Relaxed structures from a DFT study of vanadium (V, which isn't a vacancy) on Si's site next to interstitial H in SiC (P63mc)

They can include metastable forms and reference structures, such as a clean host or a free molecule. Learned potentials proposed many of the starting structures, and made any amorphous part.

A periodic cell (C200HSi199V, net moment 2 μB), relaxed in HSE06:
401
Lattice="15.3642 0 0 -7.6821 13.3058 0 0 0 20.1129" pbc="T T T"
Si 0 0.002 0
Si 3.073 0.001 0.002
Si 6.147 0 -0.002
Si -1.535 2.661 0
Si 1.536 2.662 0.003
Si 4.609 2.661 0.004
Si 7.684 2.662 -0.001
Si -3.073 5.323 -0.001
Si 0.001 5.323 0.002
Si 3.073 5.323 0.004
Si 6.147 5.324 0.002
Si 9.219 5.323 -0.001
Si -4.609 7.984 -0.001
Si -1.537 7.985 -0.001
Si 1.537 7.985 -0.002
Si 4.61 7.985 -0.001
Si 7.683 7.984 -0.001
Si -6.146 10.645 -0.001
Si -3.073 10.644 -0.001
Si 0 10.645 -0.002
C -0.001 0.001 1.887
C 3.072 0.002 1.889
C 6.147 -0.001 1.882
C 9.218 0 1.882
C 12.289 -0.001 1.879
C -1.536 2.66 1.887
C 1.535 2.661 1.889
C 4.607 2.66 1.891
C 7.682 2.661 1.884
C 10.753 2.662 1.881
C 0.001 5.321 1.889
C 3.07 5.321 1.891
C 6.145 5.323 1.886
C 9.218 5.322 1.885
C 12.29 5.322 1.884
C -4.61 7.983 1.885
C -1.538 7.984 1.883
C 1.536 7.985 1.882
C 4.609 7.984 1.884
C 7.681 7.983 1.885
C -3.073 10.644 1.883
C 0 10.645 1.883
C 3.072 10.645 1.882
C 6.145 10.644 1.881
C 9.217 10.644 1.884
Si 0.002 1.776 2.521
Si 3.068 1.776 2.523
Si 6.147 1.772 2.511
Si 9.217 1.773 2.511
Si 12.288 1.772 2.508
Si -1.539 4.436 2.512
Si 1.535 4.43 2.523
Si 4.61 4.436 2.515
Si 7.681 4.435 2.514
Si 10.754 4.435 2.513
Si -3.074 7.096 2.513
Si -0.001 7.099 2.51
Si 3.072 7.099 2.511
Si 6.145 7.097 2.514
Si 9.218 7.096 2.514
Si -4.61 9.757 2.513
Si -1.537 9.758 2.512
Si 1.536 9.758 2.512
Si 4.608 9.758 2.511
Si 7.681 9.757 2.513
Si -6.147 12.417 2.512
Si -3.071 12.417 2.51
Si 0 12.418 2.512
Si 3.071 12.418 2.511
Si 6.142 12.417 2.508
C 0.001 1.775 4.42
C 3.065 1.776 4.423
C 6.147 1.771 4.4
C 9.215 1.772 4.402
C 12.283 1.77 4.395
C -1.541 4.436 4.401
C 1.534 4.428 4.423
C 4.608 4.435 4.405
C 7.68 4.434 4.406
C 10.753 4.434 4.405
C -3.074 7.096 4.405
C -0.001 7.102 4.397
C 3.07 7.1 4.4
C 6.144 7.096 4.406
C 9.217 7.096 4.406
C -4.611 9.757 4.405
C -1.537 9.758 4.403
C 1.535 9.758 4.403
C 4.606 9.756 4.402
C 7.68 9.757 4.405
C -6.148 12.416 4.401
C -3.069 12.415 4.397
C -0.001 12.417 4.403
C 3.069 12.417 4.402
C 6.137 12.414 4.395
Si 9.216 -0.001 5.025
Si 4.615 2.659 5.021
Si 7.681 2.659 5.025
Si 10.75 2.659 5.023
Si 13.814 2.658 5.014
Si -0.006 5.332 5.016
Si 3.073 5.329 5.021
Si 6.144 5.322 5.029
Si 9.216 5.321 5.027
Si 12.289 5.322 5.027
Si -1.538 7.985 5.024
Si 1.534 7.985 5.024
Si 4.607 7.984 5.025
Si 7.68 7.983 5.027
Si 10.753 7.983 5.027
Si -3.073 10.643 5.024
Si -0.001 10.644 5.025
Si 3.07 10.644 5.025
Si 6.141 10.642 5.023
Si 9.217 10.643 5.027
Si -4.604 13.297 5.016
Si -1.536 13.304 5.024
Si 4.604 13.303 5.022
Si 7.672 13.296 5.014
Si 1.531 2.658 5.07
C 4.623 2.654 6.896
C 7.682 2.658 6.91
C 10.745 2.658 6.907
C 13.799 2.653 6.887
C -0.009 5.345 6.889
C 3.073 5.338 6.896
C 6.143 5.321 6.916
C 9.216 5.321 6.913
C 12.288 5.323 6.914
C -1.539 7.988 6.909
C 1.534 7.985 6.911
C 4.606 7.985 6.91
C 7.679 7.982 6.913
C 10.753 7.983 6.913
C -3.071 10.64 6.909
C -0.001 10.644 6.911
C 3.069 10.644 6.911
C 6.138 10.638 6.907
C 9.217 10.642 6.914
C -4.594 13.287 6.889
C -1.537 13.303 6.911
C 1.533 13.304 6.911
C 4.603 13.303 6.908
C 7.661 13.286 6.887
C 1.526 2.656 7.021
Si 1.532 0.795 7.52
Si 4.608 0.884 7.538
Si 7.681 0.885 7.541
Si 10.75 0.885 7.539
Si 13.822 0.884 7.532
Si 6.152 3.545 7.545
Si 9.214 3.546 7.541
Si 12.274 3.546 7.54
Si -0.082 3.591 7.52
Si 3.13 3.582 7.534
Si -1.543 6.22 7.543
Si 1.533 6.211 7.538
Si 4.609 6.216 7.545
Si 7.68 6.209 7.544
Si 10.751 6.209 7.543
Si -3.074 8.87 7.541
Si -0.002 8.872 7.541
Si 3.07 8.871 7.541
Si 6.141 8.868 7.541
Si 9.216 8.868 7.543
Si -4.604 11.521 7.543
Si -1.537 11.53 7.541
Si 1.534 11.531 7.54
Si 4.605 11.529 7.539
Si 7.671 11.518 7.54
C 1.531 0.674 9.358
C 4.606 0.885 9.432
C 7.682 0.885 9.434
C 10.75 0.885 9.432
C 13.826 0.886 9.426
C 6.169 3.545 9.437
C 9.213 3.548 9.433
C 12.25 3.547 9.43
C 3.213 3.629 9.381
C -0.187 3.651 9.358
C -1.553 6.238 9.436
C 1.533 6.209 9.432
C 4.618 6.232 9.437
C 7.681 6.209 9.435
C 10.749 6.211 9.434
C -3.075 8.87 9.433
C -0.002 8.873 9.434
C 3.071 8.872 9.434
C 6.142 8.866 9.433
C 9.217 8.866 9.434
C -4.593 11.504 9.436
C -1.535 11.53 9.434
C 1.535 11.531 9.433
C 4.605 11.529 9.432
C 7.66 11.497 9.43
V 1.491 2.635 9.534
Si 12.288 -0.001 10.049
Si 13.788 2.671 10.045
Si 7.671 13.267 10.045
Si 4.632 2.664 10.057
Si 7.689 2.659 10.057
Si 10.738 2.659 10.055
Si -0.023 5.342 10.056
Si 3.087 5.341 10.057
Si 6.146 5.323 10.055
Si 9.216 5.322 10.054
Si 12.285 5.324 10.051
Si -1.543 7.995 10.057
Si 1.534 7.985 10.054
Si 4.611 7.991 10.057
Si 7.68 7.982 10.054
Si 10.753 7.983 10.054
Si -3.067 10.634 10.057
Si 0.001 10.645 10.055
Si 3.07 10.645 10.054
Si 6.135 10.631 10.055
Si 9.217 10.639 10.051
Si -4.604 13.277 10.056
Si -1.537 13.304 10.054
Si 1.535 13.304 10.054
H 2.101 2.988 11.125
C 3.077 0 11.949
C 6.147 0 11.943
C 9.22 0 11.942
C 12.293 0.001 11.938
C -1.537 2.666 11.932
C 7.687 2.66 11.944
C 10.754 2.661 11.942
C -3.073 5.323 11.94
C 0.002 5.327 11.949
C 6.145 5.322 11.944
C 9.219 5.322 11.942
C -4.609 7.984 11.941
C -1.537 7.988 11.944
C 1.537 7.985 11.943
C 4.611 7.988 11.945
C 7.682 7.984 11.942
C -6.145 10.645 11.94
C -3.07 10.643 11.944
C 0.001 10.646 11.943
C 3.073 10.646 11.942
C 6.145 10.645 11.942
C -7.678 13.303 11.932
C 4.614 2.659 11.951
C 3.073 5.327 11.951
C 1.583 2.688 12.057
Si -0.002 1.774 12.529
Si 3.114 1.751 12.628
Si 6.154 1.774 12.574
Si 9.221 1.774 12.573
Si 12.293 1.775 12.567
Si -1.536 4.439 12.57
Si 4.611 4.437 12.578
Si 7.683 4.436 12.571
Si 10.756 4.436 12.569
Si 1.536 4.483 12.628
Si -3.073 7.098 12.57
Si -0.002 7.103 12.574
Si 3.076 7.104 12.574
Si 6.146 7.098 12.571
Si 9.219 7.097 12.569
Si -4.608 9.758 12.57
Si -1.535 9.759 12.574
Si 1.537 9.76 12.571
Si 4.61 9.761 12.573
Si 7.682 9.758 12.569
Si -6.142 12.418 12.57
Si -3.068 12.414 12.574
Si 0.002 12.419 12.571
Si 3.074 12.42 12.569
Si 6.146 12.42 12.567
C 0.015 1.783 14.437
C 3.09 1.767 14.499
C 6.152 1.775 14.467
C 9.223 1.775 14.465
C 12.297 1.776 14.459
C -1.533 4.439 14.463
C 4.61 4.436 14.471
C 7.684 4.436 14.464
C 10.757 4.437 14.462
C 1.539 4.454 14.499
C -3.072 7.098 14.463
C 0.001 7.101 14.467
C 3.076 7.102 14.467
C 6.147 7.098 14.464
C 9.22 7.097 14.462
C -4.608 9.759 14.463
C -1.534 9.759 14.466
C 1.538 9.76 14.463
C 4.612 9.761 14.465
C 7.684 9.759 14.462
C -6.141 12.42 14.463
C -3.069 12.418 14.467
C 0.003 12.42 14.463
C 3.076 12.421 14.461
C 6.15 12.423 14.459
Si 0.006 0.006 15.075
Si 6.15 0 15.087
Si 9.222 0.001 15.084
Si 12.295 0.003 15.082
Si -1.528 2.664 15.075
Si 1.544 2.666 15.09
Si 4.622 2.663 15.1
Si 7.687 2.663 15.086
Si 10.76 2.663 15.083
Si -3.072 5.324 15.084
Si -0.004 5.332 15.099
Si 3.081 5.333 15.1
Si 6.149 5.324 15.087
Si 9.22 5.324 15.083
Si -4.608 7.984 15.083
Si -1.536 7.986 15.086
Si 1.538 7.987 15.087
Si 4.613 7.988 15.086
Si 7.684 7.985 15.083
Si -6.144 10.645 15.084
Si -3.071 10.644 15.086
Si 0.002 10.646 15.085
Si 3.075 10.647 15.084
Si 6.149 10.648 15.083
Si -4.603 13.298 15.099
C 0.003 0.005 16.964
C 6.148 0.001 16.972
C 9.22 0.001 16.969
C 12.294 0.002 16.968
C -1.531 2.662 16.964
C 1.539 2.663 16.975
C 4.615 2.664 16.981
C 7.685 2.663 16.972
C 10.758 2.663 16.969
C -3.071 5.324 16.971
C -0.001 5.326 16.98
C 3.077 5.326 16.981
C 6.148 5.324 16.974
C 9.22 5.324 16.97
C -4.608 7.984 16.97
C -1.536 7.985 16.972
C 1.538 7.985 16.972
C 4.612 7.986 16.972
C 7.684 7.985 16.97
C -6.144 10.646 16.971
C -3.072 10.645 16.972
C 0.001 10.646 16.971
C 3.074 10.646 16.969
C 6.148 10.647 16.969
C -4.607 13.303 16.98
Si 1.538 0.888 17.602
Si 4.612 0.887 17.604
Si 7.685 0.888 17.599
Si 10.757 0.888 17.597
Si 13.831 0.889 17.596
Si 0.001 3.55 17.602
Si 9.222 3.55 17.598
Si 12.295 3.549 17.596
Si 3.076 3.55 17.605
Si 6.15 3.551 17.605
Si -1.537 6.212 17.604
Si 1.538 6.212 17.604
Si 4.613 6.213 17.605
Si 7.684 6.211 17.6
Si 10.756 6.21 17.599
Si -3.073 8.871 17.599
Si 0.001 8.872 17.599
Si 3.075 8.873 17.599
Si 6.148 8.873 17.598
Si 9.219 8.871 17.599
Si -4.608 11.53 17.604
Si -1.535 11.532 17.599
Si 1.538 11.533 17.598
Si 4.611 11.533 17.597
Si 7.684 11.535 17.596
C 1.537 0.888 19.493
C 4.61 0.888 19.495
C 7.683 0.888 19.49
C 10.755 0.888 19.488
C 13.829 0.888 19.488
C 0.001 3.549 19.493
C 3.073 3.549 19.496
C 6.147 3.549 19.496
C 9.22 3.549 19.489
C 12.294 3.548 19.489
C -1.536 6.21 19.495
C 1.537 6.21 19.495
C 4.61 6.21 19.496
C 7.683 6.21 19.491
C 10.755 6.21 19.49
C -3.073 8.871 19.49
C 0 8.871 19.49
C 3.074 8.871 19.49
C 6.147 8.871 19.489
C 9.219 8.871 19.49
C -4.609 11.532 19.494
C -1.536 11.532 19.49
C 1.537 11.532 19.489
C 4.61 11.532 19.488
C 7.683 11.534 19.489
Si 9.219 0.001 20.11
Si 12.291 0 20.107
Si 10.756 2.662 20.109
Si 3.073 10.646 20.11
Si 6.146 10.645 20.109

A periodic cell (C200HSi199V, charge +2), relaxed in DD-r2SCAN (15.1% exact exchange):
401
Lattice="15.3472 0 0 -7.6736 13.2911 0 0 0 20.0951" pbc="T T T"
Si 3.07 0 -0.001
Si 15.346 0 -0.001
Si 1.534 2.659 -0.001
Si 4.604 2.658 -0.001
Si 13.811 2.658 -0.001
Si -3.071 5.318 -0.002
Si 0 5.318 -0.001
Si 3.069 5.318 -0.001
Si 6.14 5.318 -0.002
Si -6.139 10.632 -0.002
C -0.001 0.002 1.89
C 3.07 0.002 1.89
C 6.14 -0.001 1.881
C 9.208 0 1.882
C 12.275 -0.001 1.881
C -1.534 2.657 1.89
C 1.534 2.659 1.891
C 4.603 2.657 1.89
C 7.674 2.659 1.882
C 10.742 2.659 1.882
C -3.071 5.317 1.884
C 0.001 5.317 1.89
C 3.068 5.317 1.89
C 6.139 5.317 1.884
C 9.208 5.317 1.884
C -4.605 7.975 1.884
C -1.536 7.976 1.882
C 1.534 7.977 1.881
C 4.604 7.976 1.882
C 7.673 7.975 1.884
C -6.139 10.632 1.884
C -3.07 10.632 1.882
C 0 10.633 1.882
C 3.069 10.633 1.882
C 6.138 10.632 1.882
Si 0 1.773 2.507
Si 3.068 1.773 2.507
Si 6.144 1.77 2.503
Si 9.208 1.771 2.507
Si 12.272 1.77 2.503
Si -1.539 4.433 2.505
Si 1.534 4.43 2.507
Si 4.608 4.433 2.505
Si 7.675 4.431 2.508
Si 10.741 4.431 2.508
Si -3.071 7.09 2.508
Si -0.001 7.095 2.503
Si 3.069 7.095 2.503
Si 6.139 7.09 2.508
Si 9.208 7.089 2.509
Si -4.604 9.746 2.508
Si -1.534 9.748 2.507
Si 1.534 9.749 2.506
Si 4.603 9.748 2.507
Si 7.672 9.746 2.508
Si -6.139 12.401 2.505
Si -3.065 12.402 2.503
Si 0.001 12.404 2.506
Si 3.067 12.404 2.506
Si 6.133 12.402 2.503
C 0.002 1.774 4.424
C 3.067 1.774 4.424
C 6.144 1.768 4.395
C 9.208 1.771 4.399
C 12.271 1.768 4.395
C -1.538 4.432 4.4
C 1.534 4.428 4.424
C 4.606 4.432 4.4
C 7.674 4.43 4.402
C 10.742 4.43 4.402
C -3.07 7.09 4.402
C 0 7.096 4.395
C 3.068 7.096 4.395
C 6.138 7.09 4.402
C 9.208 7.089 4.402
C -4.604 9.747 4.402
C -1.534 9.748 4.399
C 1.534 9.749 4.399
C 4.602 9.748 4.399
C 7.672 9.747 4.402
C -6.139 12.403 4.4
C -3.064 12.402 4.395
C 0.001 12.404 4.399
C 3.067 12.404 4.399
C 6.132 12.402 4.395
Si 9.208 -0.001 5.018
Si 1.534 2.659 4.997
Si 4.623 2.659 4.998
Si 7.678 2.659 5.016
Si 10.737 2.659 5.016
Si 13.793 2.659 4.998
Si -0.01 5.333 4.998
Si 3.079 5.333 4.998
Si 6.145 5.32 5.018
Si 9.208 5.318 5.02
Si 12.271 5.32 5.018
Si -1.538 7.979 5.016
Si 1.534 7.982 5.015
Si 4.606 7.979 5.016
Si 7.674 7.974 5.02
Si 10.741 7.974 5.02
Si -3.068 10.629 5.016
Si 0 10.634 5.018
Si 3.068 10.634 5.018
Si 6.136 10.629 5.016
Si 9.208 10.626 5.018
Si -4.595 13.275 4.998
Si -1.529 13.288 5.015
Si 4.597 13.288 5.015
Si 7.664 13.275 4.998
C 9.208 -0.001 6.905
C 4.635 2.649 6.886
C 13.781 2.649 6.886
C 7.679 2.656 6.904
C 10.736 2.656 6.904
C -0.007 5.349 6.886
C 3.076 5.349 6.886
C 6.14 5.318 6.908
C 9.208 5.317 6.907
C 12.275 5.318 6.908
C -4.605 7.975 6.907
C -1.536 7.982 6.904
C 1.534 7.98 6.903
C 4.604 7.982 6.904
C 7.673 7.975 6.907
C -3.064 10.629 6.904
C 0.001 10.634 6.905
C 3.067 10.634 6.905
C 6.133 10.629 6.904
C 9.208 10.631 6.908
C -4.581 13.27 6.886
C -1.531 13.289 6.903
C 4.599 13.289 6.903
C 7.649 13.27 6.886
C 1.534 2.659 7.052
Si 1.534 0.742 7.466
Si 4.621 0.876 7.53
Si 7.679 0.885 7.535
Si 10.737 0.885 7.535
Si 13.795 0.876 7.53
Si 6.167 3.55 7.535
Si 9.208 3.546 7.535
Si 12.249 3.55 7.535
Si -0.126 3.617 7.466
Si 3.194 3.617 7.466
Si -1.554 6.225 7.535
Si 1.534 6.223 7.53
Si 4.622 6.225 7.535
Si 7.678 6.206 7.537
Si 10.738 6.206 7.537
Si -3.071 8.86 7.535
Si -0.002 8.867 7.535
Si 3.07 8.867 7.535
Si 6.14 8.86 7.535
Si 9.208 8.856 7.537
Si -4.595 11.492 7.535
Si -1.531 11.515 7.535
Si 1.534 11.519 7.535
Si 4.599 11.515 7.535
Si 7.663 11.492 7.535
V 1.534 2.659 9.093
C 1.534 0.801 9.377
C 4.61 0.883 9.419
C 7.675 0.886 9.425
C 10.74 0.886 9.425
C 13.806 0.883 9.419
C 6.145 3.543 9.425
C 9.208 3.546 9.425
C 12.27 3.543 9.425
C -0.075 3.588 9.377
C 3.143 3.588 9.377
C -1.538 6.209 9.425
C 1.534 6.21 9.419
C 4.606 6.209 9.425
C 7.673 6.203 9.426
C 10.743 6.203 9.426
C -3.071 8.86 9.425
C -0.001 8.863 9.425
C 3.07 8.863 9.425
C 6.14 8.86 9.425
C 9.208 8.861 9.426
C -4.6 11.514 9.425
C -1.534 11.518 9.425
C 1.534 11.519 9.425
C 4.602 11.518 9.425
C 7.669 11.514 9.425
Si 4.638 2.636 10.062
Si 13.777 2.636 10.062
Si 7.682 2.655 10.053
Si 10.733 2.655 10.053
Si 6.143 5.319 10.053
Si 9.208 5.318 10.051
Si 12.273 5.319 10.053
Si 0.002 5.358 10.062
Si 3.066 5.358 10.062
Si -4.605 7.975 10.051
Si -1.536 7.985 10.053
Si 1.534 7.992 10.051
Si 4.605 7.985 10.053
Si 7.674 7.975 10.051
Si -3.062 10.627 10.053
Si 0.002 10.635 10.05
Si 3.066 10.635 10.05
Si 6.13 10.627 10.053
Si 9.208 10.628 10.053
Si -4.568 13.273 10.062
Si -1.521 13.283 10.051
Si 1.534 13.289 10.05
Si 4.589 13.283 10.051
Si 7.636 13.273 10.062
H 1.534 2.659 11.018
C 0.002 0.004 11.932
C 3.067 0.004 11.932
C 6.138 0 11.931
C 9.208 0 11.932
C 12.277 0 11.931
C -1.531 2.659 11.932
C 4.599 2.659 11.932
C 7.674 2.659 11.932
C 10.742 2.659 11.932
C -3.069 5.316 11.932
C 0.001 5.313 11.932
C 3.067 5.313 11.932
C 6.138 5.316 11.932
C 9.208 5.317 11.932
C -4.605 7.975 11.932
C -1.536 7.976 11.932
C 1.534 7.975 11.931
C 4.604 7.976 11.932
C 7.673 7.975 11.932
C -6.139 10.634 11.932
C -3.069 10.632 11.932
C -0.001 10.633 11.932
C 3.069 10.633 11.932
C 6.138 10.632 11.932
C 1.534 2.659 12.102
Si -0.023 1.759 12.602
Si 3.092 1.759 12.602
Si 6.146 1.771 12.566
Si 9.208 1.771 12.566
Si 12.27 1.771 12.566
Si -1.539 4.433 12.568
Si 4.608 4.433 12.568
Si 7.675 4.431 12.565
Si 10.741 4.431 12.565
Si 1.534 4.457 12.602
Si -3.071 7.09 12.565
Si -0.003 7.096 12.566
Si 3.071 7.096 12.566
Si 6.14 7.09 12.565
Si 9.208 7.089 12.564
Si -4.604 9.745 12.565
Si -1.534 9.748 12.566
Si 1.534 9.75 12.565
Si 4.602 9.748 12.566
Si 7.673 9.745 12.565
Si -6.139 12.401 12.568
Si -3.065 12.4 12.566
Si 0.002 12.404 12.565
Si 3.067 12.404 12.565
Si 6.133 12.4 12.566
C -0.008 1.768 14.475
C 3.077 1.768 14.475
C 6.138 1.774 14.451
C 9.208 1.773 14.452
C 12.278 1.774 14.451
C -1.534 4.43 14.454
C 1.534 4.44 14.475
C 4.602 4.43 14.454
C 7.673 4.431 14.451
C 10.743 4.431 14.451
C -3.07 7.089 14.451
C -0.001 7.088 14.451
C 3.07 7.088 14.451
C 6.138 7.089 14.451
C 9.208 7.089 14.451
C -4.605 9.747 14.451
C -1.535 9.747 14.452
C 1.534 9.747 14.451
C 4.604 9.747 14.452
C 7.673 9.747 14.451
C -6.139 12.407 14.454
C -3.071 12.405 14.451
C -0.001 12.406 14.451
C 3.069 12.406 14.451
C 6.139 12.405 14.451
Si 6.139 0 15.075
Si 9.208 0 15.074
Si 12.277 0 15.075
Si 1.534 2.659 15.088
Si 4.609 2.66 15.086
Si 7.674 2.66 15.075
Si 10.741 2.66 15.075
Si 13.807 2.66 15.086
Si -3.071 5.318 15.076
Si -0.004 5.321 15.086
Si 3.073 5.321 15.086
Si 6.14 5.318 15.076
Si 9.208 5.318 15.074
Si -4.605 7.975 15.074
Si -1.537 7.976 15.075
Si 1.534 7.976 15.075
Si 4.605 7.976 15.075
Si 7.674 7.975 15.074
Si -6.139 10.632 15.076
Si -3.07 10.631 15.075
Si 0 10.633 15.074
Si 3.069 10.633 15.074
Si 6.139 10.631 15.075
Si -4.603 13.286 15.086
Si 7.671 13.286 15.086
C 6.138 0.001 16.956
C 9.208 0 16.955
C 12.278 0.001 16.956
C -1.537 2.66 16.964
C 1.534 2.659 16.966
C 4.606 2.66 16.964
C 7.673 2.659 16.957
C 10.743 2.659 16.956
C -3.07 5.317 16.958
C -0.002 5.318 16.964
C 3.071 5.318 16.964
C 6.138 5.317 16.958
C 9.208 5.317 16.956
C -4.605 7.975 16.956
C -1.535 7.975 16.957
C 1.534 7.975 16.956
C 4.604 7.975 16.957
C 7.673 7.975 16.956
C -6.139 10.633 16.958
C -3.07 10.633 16.957
C 0 10.633 16.955
C 3.069 10.633 16.955
C 6.139 10.633 16.956
C -7.674 13.289 16.964
C -4.605 13.289 16.964
Si 1.534 0.885 17.59
Si 4.605 0.886 17.588
Si 7.674 0.887 17.584
Si 10.742 0.887 17.584
Si 13.811 0.886 17.588
Si -0.002 3.546 17.59
Si 3.07 3.546 17.59
Si 6.14 3.546 17.588
Si 9.208 3.545 17.584
Si 12.275 3.546 17.588
Si -1.537 6.204 17.588
Si 1.534 6.204 17.588
Si 4.606 6.204 17.588
Si 7.674 6.203 17.584
Si 10.742 6.203 17.584
Si -3.07 8.861 17.584
Si -0.001 8.862 17.584
Si 3.069 8.862 17.584
Si 6.139 8.861 17.584
Si 9.208 8.86 17.584
Si -4.605 11.517 17.588
Si -1.535 11.519 17.584
Si 1.534 11.519 17.583
Si 4.603 11.519 17.584
Si 7.673 11.517 17.588
C 1.534 0.887 19.48
C 4.604 0.886 19.477
C 7.673 0.887 19.473
C 10.742 0.887 19.473
C 13.812 0.886 19.477
C 0 3.545 19.48
C 3.069 3.545 19.481
C 6.138 3.545 19.478
C 9.208 3.545 19.474
C 12.277 3.545 19.478
C -1.535 6.203 19.478
C 1.534 6.203 19.477
C 4.604 6.203 19.478
C 7.673 6.203 19.474
C 10.742 6.203 19.474
C -3.07 8.861 19.474
C -0.001 8.861 19.473
C 3.069 8.861 19.473
C 6.139 8.861 19.474
C 9.208 8.861 19.474
C -4.605 11.519 19.478
C -1.535 11.519 19.473
C 1.534 11.519 19.473
C 4.604 11.519 19.473
C 7.673 11.519 19.478
Si 6.14 -0.001 20.091
Si 9.208 0 20.091
Si 12.275 -0.001 20.091
Si 7.674 2.659 20.092
Si 10.741 2.659 20.092
Si 9.208 5.317 20.093
Si -4.605 7.975 20.093
Si -1.536 7.976 20.092
Si 1.534 7.977 20.091
Si 4.604 7.976 20.092
Si 7.673 7.975 20.093
Si -3.069 10.632 20.092
Si 0 10.633 20.091
Si 3.069 10.633 20.091
Si 6.138 10.632 20.092
